Simulation summary

formula & symmetry & case & theory & remark & result & measured \\
\hline
Ta-Co-In compound TaCo$_{2}$In & Fm$\bar{3}$m, cubic & - & HSE12s & - & D(E) averaged from about 0.2 eV below to about 0.2 eV above E$_{F}$ 0.366 states/eV per atom; spin polarization near E$_{F}$ -28.46 %; maximum local spin moment 1.881 Bohr magnetons & - \\
potassium hydrogen sulfide (KHS) & P2$_{1}$/m, monoclinic & - & DFT-r2SCAN & - & wavenumber of the lowest-lying optical phonon at the Brillouin zone centre (negative if imaginary) 55.63 cm-1; mean high-frequency relative permittivity 2.708; zero-frequency electronic refractive index (directional average) 1.645 & - \\
SrNiCl$_{6}$ (strontium nickel chloride) & R$\bar{3}$m, rhombohedral & - & DFT-PBEsol & - & K$_{0}$ 18 GPa & - \\
MgCd2Zn2Te5 & R3m & - & DFT-PBEsol & - & formation energy per atom -0.46 eV per atom & - \\
Ti2CoAl2 & I4mm & - & DFT (LDA) & - & D(E) averaged from about 0.4 eV below to about 0.4 eV above E$_{F}$ 0.788 states/eV per atom & - \\
YTeO & Cmce, orthorhombic & - & DFT-r2SCAN & - & formation energy per atom -2.47 eV per atom & - \\
W-Ru-Al compound WRu$_{3}$Al$_{2}$ & P4/mmm, tetragonal & - & PET-OMat-S (machine-learned potential) & - & wavenumber of the lowest-lying optical phonon at the Brillouin zone centre (negative if imaginary) 103.0 cm-1 & - \\
Zr-Au-In compound ZrAuIn & P6$_{3}$/mmc, hexagonal & - & DFT-PBEsol & - & formation energy per atom -0.48 eV per atom & - \\
SrAg2GaSi & I4mm & - & SevenNet-0 (machine-learned potential) & - & elastic constant C$_{44}$ 25.90 GPa; ν$_{H}$ 0.351; polycrystalline longitudinal sound velocity 3.649 km/s; transverse sound velocity v$_{t}$ of the polycrystalline aggregate 1.748 km/s; elastic-constant Debye temperature T$_{D}$ 210.1 K & - \\
B$_{3}$N$_{2}$P & I$\bar{4}$m2, tetragonal & at 5 GPa & DFT-PBEsol & - & mean atomic volume 7.5 A^3/atom & - \\
PtCd & P4/nmm & - & r2SCAN+SOC & - & D(E) averaged from about 0.2 eV below to about 0.2 eV above E$_{F}$ 0.455 states/eV per atom & - \\
AlGa3S4Te2 & Cm & - & GW (G₀W₀@HSE06) & - & computed energy gap 3.76 eV & - \\
KTlBa$_{2}$Br$_{6}$ (potassium thallium barium bromide) & R3, rhombohedral & on the lattice of KTlPb2Br6 & DFT-HSE06 & - & average nearest-neighbor distance 3.132 Å; average Ba-site bond length (6 nearest neighbors) 3.157 Å & - \\
barium metasilicate (BaSiO$_{3}$) & P2$_{1}$2$_{1}$2$_{1}$, orthorhombic & - & DFT-r2SCAN & - & wavenumber of the lowest-lying optical phonon at the Brillouin zone centre (negative if imaginary) 40.68 cm-1; mean high-frequency relative permittivity 2.842; zero-frequency electronic refractive index (directional average) 1.686 & refractive index = 1.67 \\
Mg-Zr-Ir-Mn compound MgZrIrMn & F$\bar{4}$3m, cubic & - & DFT-r2SCAN & - & D(E) averaged from about 0.2 eV below to about 0.2 eV above E$_{F}$ 0.308 states/eV per atom; avg. Fermi velocity v$_{F}$ 4.784 10⁵ m/s; spin polarization near E$_{F}$ 87.61 %; maximum local spin moment 4.157 Bohr magnetons & - \\
MgLuNO & Pmma, orthorhombic & - & r2SCAN+D3(BJ)-ATM & - & electron band mass 0.31 m₀ & - \\
Sc-Co-Cd-In compound Sc$_{3}$Co$_{6}$Cd$_{2}$In & C2/m, monoclinic & - & PBEsol+SOC & - & net spin moment 0.08 μ_B/atom & - \\
FeVF6 & Fm-3m & - & DFT-PBEsol & not the ground state & mean atomic volume 14.2 A^3/atom & - \\
V2Cu3Ir3 & P-6m2 & - & DFT-HSE06 & - & D(E) averaged from about 0.2 eV below to about 0.2 eV above E$_{F}$ 0.399 states/eV per atom & - \\
Ta2Nb2W4BC3 & Cm & - & r2SCAN+D3(BJ)-ATM & - & mean atomic volume 13.2 A^3/atom & - \\
LaAuGa6 & P4/mmm & at 20 GPa & DFT-r2SCAN & - & wavenumber of the lowest-lying optical phonon at the Brillouin zone centre (negative if imaginary) 49.97 cm-1 & - \\
Na$_{3}$Sr$_{3}$AsSb$_{2}$ & P$\bar{6}$2m, hexagonal & at 3 GPa & DFT-PBEsol & without LO-TO splitting & highest optical phonon frequency at Γ 225 cm-1 & - \\
KMg$_{4}$Sb$_{3}$ (potassium magnesium antimonide) & R$\bar{3}$m, rhombohedral & - & DFT-PBEsol & doubtful & mean high-frequency relative permittivity 9.294; mean phonon thermal conductivity κ$_{ph}$ at a temperature of 300 K 2.287 W/m·K; in-plane (⊥ c) lattice thermal conductivity at 300 K 2.840 W/m·K; κ$_{L}$,c(300 K) 1.182 W/m·K; Tr(κ$_{L}$)/3 at 300 K with zero isotopic mass variance 2.303 W/m·K; zero-frequency electronic refractive index (directional average) 3.049 & - \\
Na$_{2}$AgAs (sodium silver arsenide) & Cmcm, orthorhombic & - & rev-vdW-DF2 & doubtful: it includes the strain energy of another functional's geometry & formation energy per atom -0.34 eV per atom & - \\